YAG (yttrium aluminum garnet) (Ia-3d, #230), point defect Cu_{i} by r²SCAN with HSE06 band edges (remark: a lower state may be missing) => zero-phonon line for electron capture in charge state +2 4.25 eV, relaxation energy for electron capture in charge state +2 1.64 eV, mean energy of the phonons coupled to electron capture by a center of charge +2 56 meV, classical barrier for electron capture by multiphonon emission at a center of charge +2 1.05 eV, luminescence band width at 300 K for capture of an electron by the defect with charge +2 0.80 eV
β-Si3N4 (P63/m), interstitial As by hybrid DFT (HSE06) (remark: a lower state may be missing; this method missed its lab check on levels) => zero-phonon line for electron capture in charge state +1 2.92 eV, relaxation energy for electron capture in charge state +1 1.28 eV, mean energy of the phonons coupled to electron capture by a center of charge +1 65 meV, classical barrier for electron capture by multiphonon emission at a center of charge +1 0.53 eV, free-to-bound emission peak (radiative electron capture, initial q = +1) 1.65 eV, luminescence band width at 300 K for capture of an electron by the defect with charge +1 0.74 eV
gallium(III) arsenide, point defect Mo_{i} by hybrid DFT (HSE06) (remark: a lower state may be missing; this method missed its lab check on levels) => zero-phonon line for hole capture in charge state 0 0.83 eV, lattice relaxation energy for hole capture by the 0 charge state 0.17 eV, average vibrational quantum for hole capture by a center of charge 0 25 meV, lower-bound Huang-Rhys factor for capture of a hole by the defect with charge 0 7.1, classical activation energy for non-radiative capture of a hole by the defect with charge 0 0.61 eV, free-to-bound emission peak (radiative hole capture, initial q = 0) 0.65 eV
wurtzite AlN (P63mc), Mn on Al's site by r²SCAN with HSE06 band edges (remark: this method missed its lab check on levels) => zero-phonon line for electron capture in charge state 0 2.91 eV, relaxation energy for electron capture in charge state 0 0.78 eV, mean energy of the phonons coupled to electron capture by a center of charge 0 86 meV, S (Huang–Rhys, lower bound) for e⁻ capture at q = 0 9.0, classical barrier for electron capture by multiphonon emission at a center of charge 0 1.46 eV, luminescence band width at 300 K for capture of an electron by the defect with charge 0 0.63 eV
fluorite cerium(IV) oxide, point defect N_{i} by r²SCAN with HSE06 band edges (remark: a lower state may be missing) => zero-phonon line for electron capture in charge state 0 1.83 eV, relaxation energy for electron capture in charge state 0 0.62 eV, mean energy of the phonons coupled to electron capture by a center of charge 0 57 meV, S (Huang–Rhys, lower bound) for e⁻ capture at q = 0 10.8, classical barrier for electron capture by multiphonon emission at a center of charge 0 0.60 eV, luminescence band width at 300 K for capture of an electron by the defect with charge 0 0.49 eV
cubic yttrium(III) oxide (Ia-3, #206), point defect Ce_{Y}, site 8a, first coordination shell 6 × O, average site–O distance 2.28 Å by hybrid DFT (HSE06) (remark: not checked against measurements) => zero-phonon line for hole capture in charge state 0 3.11 eV, lattice relaxation energy for hole capture by the 0 charge state 1.18 eV, average vibrational quantum for hole capture by a center of charge 0 65 meV, lower-bound Huang-Rhys factor for capture of a hole by the defect with charge 0 18.1, classical activation energy for non-radiative capture of a hole by the defect with charge 0 0.79 eV, free-to-bound emission peak (radiative hole capture, initial q = 0) 1.93 eV
rutile (titania), point defect B_{i} by DD-RSH-CAM (remark: a lower state may be missing; this method missed its lab check on levels) => zero-phonon line for hole capture in charge state +2 3.37 eV, lattice relaxation energy for hole capture by the +2 charge state 1.19 eV, average vibrational quantum for hole capture by a center of charge +2 83 meV, lower-bound Huang-Rhys factor for capture of a hole by the defect with charge +2 14.5, classical activation energy for non-radiative capture of a hole by the defect with charge +2 1.00 eV, free-to-bound emission peak (radiative hole capture, initial q = +2) 2.18 eV
CuAu-I GaAlAs2, point defect C_{Ga}, chemically ordered alloy by DD-RSH-CAM (remark: this method missed its lab check on levels) => zero-phonon line for hole capture in charge state 0 1.27 eV, lattice relaxation energy for hole capture by the 0 charge state 0.20 eV, average vibrational quantum for hole capture by a center of charge 0 31 meV, lower-bound Huang-Rhys factor for capture of a hole by the defect with charge 0 6.5, classical activation energy for non-radiative capture of a hole by the defect with charge 0 1.44 eV, free-to-bound emission peak (radiative hole capture, initial q = 0) 1.07 eV
silicon, point defect Cu_{Si} by hybrid DFT (HSE06) (remark: this method missed its lab check on levels) => zero-phonon line for electron capture in charge state 0 0.63 eV, relaxation energy for electron capture in charge state 0 0.20 eV, mean energy of the phonons coupled to electron capture by a center of charge 0 37 meV, S (Huang–Rhys, lower bound) for e⁻ capture at q = 0 5.4, classical barrier for electron capture by multiphonon emission at a center of charge 0 0.24 eV, free-to-bound emission peak (radiative electron capture, initial q = 0) 0.43 eV
indium(III) antimonide, point defect N_{i} by DD-RSH-CAM (remark: an unsure finite-size correction; a lower state may be missing; this method missed its lab check on levels) => zero-phonon line for electron capture in charge state +1 0.27 eV, relaxation energy for electron capture in charge state +1 0.61 eV
zinc telluride, point defect Fe_{Zn} by hybrid DFT (HSE06) (remark: this method missed its lab check on levels) => zero-phonon line for hole capture in charge state -1 1.78 eV, lattice relaxation energy for hole capture by the -1 charge state 0.17 eV, average vibrational quantum for hole capture by a center of charge -1 18 meV, lower-bound Huang-Rhys factor for capture of a hole by the defect with charge -1 9.4, classical activation energy for non-radiative capture of a hole by the defect with charge -1 3.73 eV, free-to-bound emission peak (radiative hole capture, initial q = -1) 1.61 eV
tetragonal perovskite barium titanium oxide, point defect La_{Ti} by DD-RSH-CAM (remark: the perfect host is probably unstable at 0 K; this method missed its lab check on levels) => zero-phonon line for electron capture in charge state 0 3.33 eV, relaxation energy for electron capture in charge state 0 1.33 eV, mean energy of the phonons coupled to electron capture by a center of charge 0 56 meV, S (Huang–Rhys, lower bound) for e⁻ capture at q = 0 23.7, classical barrier for electron capture by multiphonon emission at a center of charge 0 0.75 eV, free-to-bound emission peak (radiative electron capture, initial q = 0) 1.99 eV
2H-tungsten diselenide, point defect Zr_{W} by r²SCAN+rVV10 with HSE06 band edges => zero-phonon line for hole capture in charge state -2 0.76 eV, lattice relaxation energy for hole capture by the -2 charge state 0.01 eV, PL band width W(300 K) for hole capture by the -2 state 0.06 eV
4H-silicon carbide, point defect Pt_{Si}, lattice site of multiplicity 2 and Wyckoff letter b, bonded to 4 C, bond lengths averaging 1.89 Å by r²SCAN with HSE06 band edges => zero-phonon line for electron capture in charge state +1 1.80 eV, relaxation energy for electron capture in charge state +1 0.30 eV, mean energy of the phonons coupled to electron capture by a center of charge +1 83 meV, S (Huang–Rhys, lower bound) for e⁻ capture at q = +1 3.6, classical barrier for electron capture by multiphonon emission at a center of charge +1 1.90 eV, luminescence band width at 300 K for capture of an electron by the defect with charge +1 0.38 eV
In3AlAs4 (P-43m, #215), point defect Co_{i}, chemically ordered alloy by r²SCAN+rVV10 with HSE06 band edges (remark: a lower state may be missing; a charge may not be stable) => zero-phonon line for electron capture in charge state +2 0.84 eV
2H-tungsten disulphide (P6_3/mmc, #194), point defect C_{W} by r²SCAN+rVV10 with HSE06 band edges => zero-phonon line for electron capture in charge state 0 0.90 eV, relaxation energy for electron capture in charge state 0 0.05 eV, luminescence band width at 300 K for capture of an electron by the defect with charge 0 0.12 eV
h-boron nitride (P6_3/mmc, #194), point defect Ca_{B} by r²SCAN+rVV10 with HSE06 band edges (remark: this method missed its lab check on levels) => zero-phonon line for electron capture in charge state 0 3.03 eV, relaxation energy for electron capture in charge state 0 0.59 eV, mean energy of the phonons coupled to electron capture by a center of charge 0 111 meV, classical barrier for electron capture by multiphonon emission at a center of charge 0 2.51 eV, luminescence band width at 300 K for capture of an electron by the defect with charge 0 0.61 eV
indium(III) phosphide, point defect Ba_{In} by r²SCAN+rVV10 with HSE06 band edges (remark: this method missed its lab check on levels) => zero-phonon line for hole capture in charge state -1 0.72 eV
GeSi3 (P-4m2, #115), point defect Fe_{Ge}, chemically ordered alloy by hybrid DFT (HSE06) (remark: this method missed its lab check on levels) => zero-phonon line for hole capture in charge state -1 0.60 eV, lattice relaxation energy for hole capture by the -1 charge state 0.04 eV, free-to-bound emission peak (radiative hole capture, initial q = -1) 0.57 eV, PL band width W(300 K) for hole capture by the -1 state 0.10 eV
HfZrO4 (P-1), Gd on Zr's site, an ordered alloy by r²SCAN with HSE06 band edges + a polaron self-interaction correction (remark: a charge may not be stable; this method missed its lab check on levels) => zero-phonon line for electron capture in charge state 0 4.61 eV, relaxation energy for electron capture in charge state 0 1.05 eV, mean energy of the phonons coupled to electron capture by a center of charge 0 49 meV, S (Huang–Rhys, lower bound) for e⁻ capture at q = 0 21.4, classical barrier for electron capture by multiphonon emission at a center of charge 0 3.01 eV, luminescence band width at 300 K for capture of an electron by the defect with charge 0 0.62 eV
zinc-blende GeSi (F-43m), Rh on Si's site by r²SCAN with HSE06 band edges => zero-phonon line for electron capture in charge state +1 0.66 eV
B-Ta2O5 (C2/c), interstitial Pd by r²SCAN with HSE06 band edges (remark: a lower state may be missing) => zero-phonon line for electron capture in charge state +3 2.60 eV, relaxation energy for electron capture in charge state +3 1.11 eV, mean energy of the phonons coupled to electron capture by a center of charge +3 67 meV, S (Huang–Rhys, lower bound) for e⁻ capture at q = +3 16.6, classical barrier for electron capture by multiphonon emission at a center of charge +3 0.50 eV, luminescence band width at 300 K for capture of an electron by the defect with charge +3 0.69 eV
zinc-blende CdS (F-43m), C on S's site by hybrid DFT (HSE06) => zero-phonon line for hole capture in charge state -1 1.18 eV, lattice relaxation energy for hole capture by the -1 charge state 0.47 eV, average vibrational quantum for hole capture by a center of charge -1 23 meV, lower-bound Huang-Rhys factor for capture of a hole by the defect with charge -1 20.2, classical activation energy for non-radiative capture of a hole by the defect with charge -1 0.27 eV, free-to-bound emission peak (radiative hole capture, initial q = -1) 0.71 eV
2H-MoS2 (P63/mmc), La on Mo's site by DD-RSH-CAM (remark: the carriers may be the host's own; not converged with the cell's size; this method missed its lab check on levels) => zero-phonon line for electron capture in charge state 0 1.14 eV, relaxation energy for electron capture in charge state 0 0.02 eV, free-to-bound emission peak (radiative electron capture, initial q = 0) 1.12 eV, luminescence band width at 300 K for capture of an electron by the defect with charge 0 0.07 eV
monoclinic hafnium dioxide (P2_1/c, #14), point defect Ni_{Hf} by hybrid DFT (HSE06) (remark: this method missed its lab check on levels) => zero-phonon line for electron capture in charge state -1 4.27 eV, relaxation energy for electron capture in charge state -1 1.21 eV, mean energy of the phonons coupled to electron capture by a center of charge -1 72 meV, S (Huang–Rhys, lower bound) for e⁻ capture at q = -1 16.7, classical barrier for electron capture by multiphonon emission at a center of charge -1 1.94 eV, free-to-bound emission peak (radiative electron capture, initial q = -1) 3.06 eV
quartz (silicon dioxide) (P3_221, #154), point defect Gd_{Si} by r²SCAN with HSE06 band edges + a polaron self-interaction correction (remark: a charge may not be stable; this method missed its lab check on levels) => zero-phonon line for electron capture in charge state 0 5.20 eV, relaxation energy for electron capture in charge state 0 1.33 eV, mean energy of the phonons coupled to electron capture by a center of charge 0 82 meV, S (Huang–Rhys, lower bound) for e⁻ capture at q = 0 16.1, classical barrier for electron capture by multiphonon emission at a center of charge 0 2.81 eV, luminescence band width at 300 K for capture of an electron by the defect with charge 0 0.81 eV
gallium(III) nitride, point defect Nb_{Ga} by hybrid DFT (HSE06) => zero-phonon line for hole capture in charge state +1 2.37 eV, lattice relaxation energy for hole capture by the +1 charge state 0.65 eV, average vibrational quantum for hole capture by a center of charge +1 83 meV, lower-bound Huang-Rhys factor for capture of a hole by the defect with charge +1 7.8, classical activation energy for non-radiative capture of a hole by the defect with charge +1 1.15 eV, free-to-bound emission peak (radiative hole capture, initial q = +1) 1.72 eV
ferroelectric LiNbO3 (R3c), interstitial Mg by DD-RSH-CAM (remark: a lower state may be missing; the guest may have taken a host atom's site; this method missed its lab check on levels) => zero-phonon line for hole capture in charge state +1 5.24 eV, lattice relaxation energy for hole capture by the +1 charge state 1.03 eV, average vibrational quantum for hole capture by a center of charge +1 88 meV, lower-bound Huang-Rhys factor for capture of a hole by the defect with charge +1 11.7, classical activation energy for non-radiative capture of a hole by the defect with charge +1 4.32 eV, free-to-bound emission peak (radiative hole capture, initial q = +1) 4.21 eV
ferroelectric LiTaO3 (R3c), As on O's site by r²SCAN with HSE06 band edges (remark: this method missed its lab check on levels) => zero-phonon line for hole capture in charge state -1 3.92 eV, lattice relaxation energy for hole capture by the -1 charge state 1.10 eV, average vibrational quantum for hole capture by a center of charge -1 53 meV, lower-bound Huang-Rhys factor for capture of a hole by the defect with charge -1 20.9, classical activation energy for non-radiative capture of a hole by the defect with charge -1 1.79 eV, PL band width W(300 K) for hole capture by the -1 state 0.65 eV
magnesia, point defect Ce_{Mg} by hybrid DFT (HSE06) (remark: not checked against measurements) => zero-phonon line for electron capture in charge state +2 3.56 eV, relaxation energy for electron capture in charge state +2 1.24 eV, mean energy of the phonons coupled to electron capture by a center of charge +2 91 meV, S (Huang–Rhys, lower bound) for e⁻ capture at q = +2 13.6, classical barrier for electron capture by multiphonon emission at a center of charge +2 1.08 eV, free-to-bound emission peak (radiative electron capture, initial q = +2) 2.32 eV
rutile magnesium fluoride (P4_2/mnm, #136), point defect O_{i} by hybrid DFT (HSE06) (remark: a lower state may be missing; this method missed its lab check on levels) => zero-phonon line for hole capture in charge state -1 4.88 eV, lattice relaxation energy for hole capture by the -1 charge state 3.77 eV, average vibrational quantum for hole capture by a center of charge -1 44 meV, lower-bound Huang-Rhys factor for capture of a hole by the defect with charge -1 86.5, classical activation energy for non-radiative capture of a hole by the defect with charge -1 0.08 eV
bixbyite indium sesquioxide (Ia-3, #206), point defect Pd_{In}, site 8a, first coordination shell 6 × O, average site–O distance 2.18 Å by DD-RSH-CAM => zero-phonon line for hole capture in charge state 0 2.72 eV, lattice relaxation energy for hole capture by the 0 charge state 1.29 eV, average vibrational quantum for hole capture by a center of charge 0 53 meV, lower-bound Huang-Rhys factor for capture of a hole by the defect with charge 0 24.4, classical activation energy for non-radiative capture of a hole by the defect with charge 0 0.40 eV, free-to-bound emission peak (radiative hole capture, initial q = 0) 1.43 eV